Simulation summary

RPBE//r2SCAN+rVV10 predicts that the reaction Hf(SCH3)* + F* + CH3SH(g) → Hf(SCH3)2* + HF(g) at a top Hf atom (originally bonded to 6 F; already out on the surface, 6.3 Å from its lattice site) on fluorinated (-111)-oriented slab of monoclinic HfO2 with 18.3 × 10¹⁴ fluorine atoms per cm² (rebuilt surface, 1.31 nm² simulation cell) (remark: not checked against measurements; includes a rearrangement of the surface; the surface has many rebuilt forms, and lower ones may exist; the surface is metastable, as it has a lower form) has a reaction energy of the ligand's uptake of 0.21 eV.
RPBE//r2SCAN+rVV10 predicts that the reaction Al* + F* + Htfac(g) → Al(tfac)* + HF(g) (tfac = trifluoroacetylacetonate) at the added Al atom (originally bonded to 5 F) on (01-12) face of α-AlF3 after addition of one AlF3 formula unit (cell area 1.92 nm²) (remark: not checked against measurements; a state may be metastable) has a reaction energy of the ligand's uptake of 0.27 eV.